Simulation summary

Si(100)-(2×1) surface with one OH and one H per dimer (all OH on one side of the dimer row) after substitution of Cl for OH at 3.4 sites/nm², recoil ejection of SiCl from the surface, COM kick to SiCl along the outward normal, 3 Si-Si bonds to slab, group's Si at depth 1.95 Å from topmost atom, A$_{cell}$ = 1.18 nm², T = 0 K
functional: r²SCAN
remark: this method missed its lab check on differences between elements' cohesive energies
frozen-atom removal energy (to take neutral SiCl far away with every atom frozen): 6.29 eV